Simulation summary

Mo(110) (clean surface), surface Mo atom (bonded to 10 Mo, and to 3 C of the adsorbate; level with the adsorbate-free surface's top heavy atom) beside intact adsorbed RuCp2, θ = 0.89 nm⁻²; r2SCAN ΔSCF on r2SCAN+rVV10 geometries (remark: its lab check passed, but had no case like this; partly dissociated, with a bond stretched by over 18%); core-level Mo 3d5/2 binding energy (from the Fermi level, calibrated to one measured line) 227.70 eV; core-level Mo 3d5/2 binding-energy shift (relative to the substrate's own line) -0.20 eV; initial-state part of the Mo 3d5/2 shift (relative to the substrate's own line) -0.15 eV; final-state (screening) part of the Mo 3d5/2 shift (relative to the substrate's own line) -0.05 eV
monoclinic ZrO2 (space group P21/c), C on O's site next to Ca on Zr's site, charge -1, spin 1/2, on the O site with 3 Zr at a mean 2.09 Å, about C1 symmetry, nucleus: Zr with 6 O at 2.05 to 2.31 Å and 1 C at 2.25 Å, 2.25 Å from the atom with the most spin; PBEsol on HSE06 geometries (remark: the isotropic part lacks core polarization); axial ⁹¹Zr hyperfine coupling b (A∥ = a + 2b) -1.83 MHz
α-cristobalite SiO2(101) with 4.9 F per nm², ligand transfer F* + WCl6 → Cl* + WFCl5, which hands Cl to a top Si atom (originally bonded to 3 O and 1 F), 1.63 nm² cell; r2SCAN+rVV10; Bader charge of the reacting Si atom at the transition state 3.33 e; Bader charge of the reacting F atom at the transition state -0.84 e; Bader charge of the reacting W atom at the transition state 2.52 e; Bader charge of the reacting Cl atom at the transition state -0.57 e
amorphous La2Si2O7, reaction La-O + NH3 → La-NH2 + H-O of one molecule with one La-O bond, at one 2.16 Å bond picked for a low transition state and for a low product, with the attacked La bonded to 6 O, and the leaving O to 3 La at angles of 127° and 138° to the bond, with the molecule beside it, before it reacts; r2SCAN+rVV10 (remark: a learned potential made the glass); Bader charge of the attacked La 2.18 e; Bader charge of the leaving O -1.31 e; Bader charge of the molecule's N -1.31 e; Bader charge of the transferred H 0.45 e
zinc(II) oxide, Ni replacing Zn, N↑ − N↓ equivalent to 3 μB at q = +1 and 2 μB at q = 0; r²SCAN; mass-weighted displacement ΔQ between the charge states (+1/0) 1.61 amu^½ Å; largest displacement of an atom between the charge states (+1/0) 0.18 Å
hydroxylated monoclinic HfO2(-111), with 2.3 terminal OH and 2.3 bridging OH per nm², reaction O-H* + ZrCp(NMe2)3 → O-Zr(C5H5)(NMe2)2* + HNMe2 (first ligand exchange), 1.31 nm² cell; HSE06-D3(BJ)//r2SCAN+rVV10 (remark: r2SCAN+rVV10 missed its lab check on barriers; no saddle was found; the barrier from the intact adsorbed state is unknown; the path ends above the lowest product, and the step's own rise may be far lower); overall barrier (largest rise from any state to a later one, desorption included) 0.80 eV
vacancy-containing Hf0.5Zr0.5O2, antipolar o-phase (Pbca), 3.12% of O lattice sites unoccupied without compensation, in-plane lattice fixed to the polar phase's (001) plane at -2% biaxial strain, most stable orientation of this phase, one Hf16Zr16O62 special quasirandom structure; HSE06 on r2SCAN+rVV10 geometries (remark: not checked against measurements); computed band gap (counting any defect levels) 2.4 eV
4H-carborundum, C-on-Si antisite paired with Mg replacing Si, Si(k) and Si(k) sites, total magnetization 1 μ_B (q = -1) and 0 μ_B (q = -2); HISS; mass-weighted displacement ΔQ between the charge states (-1/-2) 0.84 amu^½ Å; largest displacement of an atom between the charge states (-1/-2) 0.08 Å
the gas-phase dissociation SeMe(NiPr2)⁻ (in loosely held pieces) → SeMe + NiPr2⁻; ωB97M-V//ωB97X-D3(BJ) (remark: not checked against measurements); dissociation energy at 0 K 1.39 eV
CH3CCHCCH2 adsorbed on θ-CuAl2(101) (Al/Cu-terminated); RPBE//rev-vdW-DF2 (remark: the same calculation in rev-vdW-DF2 missed its lab check); formation energy (against CH4(g) and H2(g)) 6.75 eV
a-In–Ga–Zn–O with cation ratio In:Ga:Zn = 1:1:4, O atom (bonded to 1 In and 3 Zn; 2.87 Å from the defect) at interstitial H (charge -1; as a hydroxyl; nearest metals Zn at 2.5 Å, Zn at 2.7 Å, Zn at 2.8 Å, Zn at 2.8 Å and Ga at 3.0 Å); HSE06 on r2SCAN geometries (remark: such values missed their lab check; a learned potential made the glass; metals trap two of the electrons, and in HSE06 such forms are almost never as stable as charge +1); quadrupole coupling C_Q of ¹⁷O -2.04 MHz
Si-Si + O complex at a regular bond near the Si4O5N2/Si(001) interface, d_int = 0.1 Å (in a-Si4O5N2, from interface #2); HSE (remark: one site in one model; this method missed its lab check); isotropic Si-29 hyperfine coupling of the atom with the most spin (charge state +1) -315.5 MHz
unfunctionalized NiAl(110), ordered monolayer of the alcohol C12H26O (R-OH → RO* + ½ H2, R = dodecyl), surface density 4.33 molecules per nm², 1 in each cell; optB88-vdW on rev-vdW-DF2 geometries (remark: not checked against measurements; noisy by about 0.05 eV); work function of the uncoated surface 4.89 eV
cubic diamond (carbon), Ge on a lattice site paired with Mg on a lattice site, charge +1, spin 1/2, about Cs symmetry, nucleus: C with 3 C at 1.47 to 1.60 Å and 1 Mg at 1.86 Å, with the most spin; r2SCAN on HSE06 geometries; net spin on the atom (in its Voronoi cell) 0.295 electrons
gaseous CoCp(CNMe), name: (cyclopentadienyl)(methyl isocyanide)cobalt; G0W0@ωB97X-D3(BJ)//ωB97X-D3(BJ) (remark: not checked against measurements); binding energy of occupied level 13 (counted from the highest, with levels of like energy grouped) 12.6 eV; binding energy of occupied level 14 (counted from the highest, with levels of like energy grouped) 12.7 eV; binding energy of occupied level 15 (counted from the highest, with levels of like energy grouped) 13.0 eV; binding energy of occupied level 16 (counted from the highest, with levels of like energy grouped) 13.1 eV; binding energy of occupied level 17 (counted from the highest, with levels of like energy grouped) 14.1 eV; binding energy of occupied level 18 (counted from the highest, with levels of like energy grouped) 14.3 eV
gallium(III) nitride, Cd replacing Ga paired with Cd replacing Ga, N↑ − N↓ equivalent to 3 μB at q = +1 and 2 μB at q = 0; r²SCAN (remark: the spin is unsure; one charge would lose its carrier to a band; such values missed their lab check); emission width at 0 K (electron capture at charge +1) 0.28 eV
2H-molybdenum(IV) selenide (space group P63/mmc), interstitial Mn; HSE (remark: this charge state isn't settled); distance from the Mn atom to its nearest neighbour, Se (charge +2) 2.57 Å; distance from the Mn atom to its nearest neighbour, Se (charge +1) 2.58 Å; distance from the Mn atom to its nearest neighbour, Se (charge 0) 2.56 Å; distance from the Mn atom to its nearest neighbour, Se (charge -3) 2.38 Å
bixbyite indium sesquioxide, Mg replacing In paired with a missing In atom, 6-fold O-coordinated In site (mean distance 2.18 Å) and 6-fold O-coordinated In site (mean distance 2.19 Å), total magnetic moment 0 μB for q = -2 and 1 μB for q = -3, metastable configuration for q = -2; HSE (remark: one charge is never the lowest (negative U); the pair isn't bound at some charges); transition level above valence band (-2/-3) 2.26 eV; transition level below conduction band (-2/-3) 0.34 eV
the reaction CH3CH* → CH3C* + H* on Ir(100); harmonic transition-state theory on optB88-vdW//rev-vdW-DF2 (remark: the same calculation in rev-vdW-DF2 missed its lab check on barriers); log10 of the forward rate constant in s⁻¹ (200 °C) 11.5; log10 of the forward rate constant in s⁻¹ (300 °C) 11.7; log10 of the forward rate constant in s⁻¹ (400 °C) 12.0; log10 of the backward rate constant in s⁻¹ (300 °C, per site at unit coverages) 4.1
amorphous InGaZnO4 with no adsorbates, band of the rock of CH3 bonded to Al (mixed with the Zn-O stretch of O bonded to Al and three Zn; Al-C stretch of CH3 bonded to Al; the 4th highest in wavenumber of 4 such; one mode per cell) at the reacting site before the step AlMe2* → AlMe* + Me* (earlier: AlMe3 monomer dissociates at its bond to Me), in-plane cell area of 1.2 nm²; GGA-PBEsol (remark: not checked against measurements; one small patch, and a learned potential made the glass); infrared intensity (per cell, field normal to the surface) 1.2 km/mol
zinc-blende InP (space group F-43m), Ga on P's site, charge 0, spin 1, about C3v symmetry, nucleus: In with 1 Ga at 2.54 Å and 3 P at 2.57 Å, 2.54 Å from the atom with the most spin; HSE (remark: the ground state is unsure; the isotropic part lacks core polarization); principal ¹¹⁵In hyperfine value (smallest in size) -123 MHz; principal ¹¹⁵In hyperfine value (middle in size) -123 MHz; principal ¹¹⁵In hyperfine value (largest in size) -129 MHz
(V_O + H) near the interface of amorphous SiO2 with overlying monoclinic HfO2(001), 1.5 Å from interface 1 in m-HfO2; r²SCAN (remark: one site in one model; the passivant doesn't stay bonded at the defect; the defect moves or rebonds away from this site; its depth differs with its charge; this method missed its lab check); O-H bond length (charge state +3) 0.969 Å; harmonic O-H stretch wavenumber (charge state +3) 3727 cm-1; anharmonic O-H stretch wavenumber (charge state +3) 3563 cm-1; harmonic O-D stretch wavenumber (charge state +3) 2713 cm-1; anharmonic O-D stretch wavenumber (charge state +3) 2625 cm-1
cubic yttrium(III) oxide, Ge replacing Y paired with Si replacing Y, charge +1, spin 1/2, on the Y site with 6 O at a mean 2.28 Å and the Y site with 6 O at a mean 2.28 Å, about C1 symmetry, nucleus: Ge with 3 O at 1.82 to 1.89 Å, part of the defect and with the most spin; PBEsol on HSE06 geometries (remark: this charge is never the stable one; the sign means little, as η is near 1); quadrupole coupling eQVzz/h of ⁷³Ge 17.1 MHz
gaseous Nb(NtBu)Cl, name: (tert-butylimido)chloroniobium; CCSD(T)//ωB97X-D3(BJ) (remark: not checked against measurements; a ground state's spin is unsure); adiabatic electron affinity 1.46 eV; anion vertical detachment energy 1.72 eV
the aqueous cleavage of the W-O bond of WO2(OH)-OWO2OH (a cluster model of WO3) by NH3, 3 further explicit waters, etchant at 1 mol/L, a path on which the metal first binds the new group; B3LYP-D4/C-PCM (remark: this method missed its lab check; the metal has fewer neighbors than in many solids, so may react far more easily than its film; the metal may hold too few waters; ωB97M-V's barriers on metals are below measured ones; forms with a further bridge, which can be much lower, were left out); Gibbs energy rise at 25 °C (between the two points that set ωB97M-V's barrier) 69.1 kJ/mol
anatase titania, Al replacing Ti, N↑ − N↓ equivalent to 2 μB at q = +1 and 1 μB at q = 0; HSE (remark: the same atoms are lower as another defect; from an extrapolated curve; such values missed their lab check); relaxation energy (charge +1, from the geometry of charge 0) 1.05 eV; Huang Rhys factor (charge +1, from the geometry of charge 0) 24
a-In–Ga–Zn–O with cation ratio In:Ga:Zn = 1:4:1, Zn atom (bonded to 4 O; 2.09 Å from the defect) at an O vacancy (charge +2; the missing O was bonded to 2 Ga and 1 Zn; nearest metals Ga at 1.9 Å, Zn at 2.1 Å, Ga at 2.6 Å, Ga at 3.4 Å and Ga at 3.4 Å); HSE06 on r2SCAN geometries (remark: such values missed their lab check; a learned potential made the glass; includes a lasting rearrangement of the glass); quadrupole coupling C_Q of ⁶⁷Zn -26.8 MHz
a-In–Ga–Zn–O with cation ratio In:Ga:Zn = 2:1:1, metal with a share of the trapped electrons at an O vacancy holding one H (charge -1; with two electrons trapped on metals); LAK ΔSCF on r2SCAN geometries (remark: not checked against measurements; a learned potential made the glass; without the cell's charged background, about 0.2 eV higher per unit of positive charge; most sites may ionize in a larger cell; some sites aren't minima in HSE06; some sites include a lasting rearrangement of the glass; most sites are probably less stable than at charge +1); core-level Zn 2p binding-energy shift (relative to its element's mean in the defect-free film, mean over 5 sites where that is Zn) 0.16 eV; core-level Zn 2p binding-energy shift (relative to its element's mean in the defect-free film, lowest of 5 sites where that is Zn) -0.28 eV; core-level Zn 2p binding-energy shift (relative to its element's mean in the defect-free film, highest of 5 sites where that is Zn) 0.39 eV
Ru(CO)4 on the (0001) surface of ruthenium precovered with 5.0 oxygen atoms per nm², in-plane cell area 1.59 nm²; r2SCAN+rVV10//rev-vdW-DF2 (remark: the same calculation in rev-vdW-DF2 missed its lab check on clean surfaces; a ligand is bound by another atom than usual); adsorption energy (negative if bound) -4.02 eV
sinoite (disilicon dinitride oxide), O-on-N antisite, N↑ − N↓ equivalent to 1 μB at q = -2 and 0 μB at q = -3; HISS + one-dimensional multiphonon theory with HSE06 coupling (remark: one charge is never the lowest (negative U); one vibration describes it poorly; the repulsion is overstated; such values missed their lab check badly, and real capture can be far faster); direct multiphonon capture cross-section at 300 K (electron capture at charge -2) 2e-24 cm²
Ga2O3 in the amorphous phase, O atom (bonded to 4 Ga at 1.91 to 2.14 Å), quenched sample no. 5, free of defects; r2SCAN with semicore states (remark: such values missed their lab check; a learned potential made the glass); quadrupole coupling C_Q of ¹⁷O 2.69 MHz
zirconium orthosilicate (space group I41/amd), migration of the W interstitial, path: the lowest for long-range travel along one line, charge +2; GGA-PBEsol (remark: a change of spin could lower the barrier; the supercell may bias an open shell's anisotropy; not checked against measurements); lowest principal value of the saddle's elastic dipole less the ground state's orientation average (positive if it expands the crystal) -4.5 eV; middle principal value of the saddle's elastic dipole less the ground state's orientation average (positive if it expands the crystal) 4.1 eV; highest principal value of the saddle's elastic dipole less the ground state's orientation average (positive if it expands the crystal) 9.0 eV